PBEsol gives the (010) facet of VNbO$_{4}$ (Cmm2, #35) (10.0 Å thick film) a specific surface energy of 0.58 J/m^2.

r2SCAN+SOC gives the (101) surface of Nb5Ga3 (I4/mcm) (6.8 Å film) (remark: doubtful: it includes the strain energy of another functional's geometry) a specific surface energy of 2.26 J/m^2.